Simulation summary

N vacancy near the heterointerface of Al0.25Ga0.75N grown pseudomorphically on GaN(0001), 6.1 Å into the Al0.25Ga0.75N from interface 1, the Ga-face (0001) of GaN against Al0.25Ga0.75N, site bonded to 1 Al + 3 Ga | TASK (remark: one site in one model; shallow levels aren't counted) | stable charge with the Fermi level at the VBM of GaN 1 e | stable charge with the Fermi level at the CBM of GaN -1 e
interstitial H near the interface of SiO2 on the polar faces of GaN, 3.4 Å into the amorphous SiO2 from interface 2, the N face, (000-1), of GaN against SiO2, bonded to 1 O at charge +1, bonded to 1 Ga at charge -1 | TASK (remark: one site in one model; shallow levels aren't counted; includes a wider rearrangement of the stack) | stable charge with the Fermi level at the VBM of GaN 1 e | stable charge with the Fermi level at the CBM of GaN -1 e
Ga dangling bond back-bonded to three N atoms near the Al2SiO5/GaN(0001) interface, at a depth of 0.8 Å in GaN, measured from interface 1 between its Ga face (0001) and Al2SiO5 | HSE (remark: one site in one model; shallow levels aren't counted) | stable charge with the Fermi level at the VBM of GaN 1 e | stable charge with the Fermi level at the CBM of GaN 0.00 e
N vacancy near the Si3N4/GaN interface, polar faces of GaN, interface 2 between GaN (N face, (000-1)) and amorphous Si3N4, 4.0 Å into the Si3N4, 3 Si nearest neighbours | HSE (remark: one site in one model; shallow levels aren't counted; the defect moves or rebonds away from this site) | stable charge with the Fermi level at the VBM of GaN 3 e | stable charge with the Fermi level at the CBM of GaN -1 e
near-interface H_i at the GaN(0001)/Al2O3 interface, 2.5 Å inside GaN from interface 1, where its (0001) Ga face meets Al2O3, bonds to 1 N in charge state +1 and to 2 Ga in charge state -1 | HISS (remark: one site in one model; shallow levels aren't counted; its depth differs with its charge) | stable charge with the Fermi level at the VBM of GaN 1 e | stable charge with the Fermi level at the CBM of GaN -1 e
Ga3≡N• dangling bond near the HfO2/GaN(0001) interface, at a depth of 1.2 Å in GaN, measured from interface 2 between its N face (000-1) and HfO2 | HISS (remark: one site in one model; shallow levels aren't counted) | stable charge with the Fermi level at the VBM of GaN 0.00 e | stable charge with the Fermi level at the CBM of GaN -1 e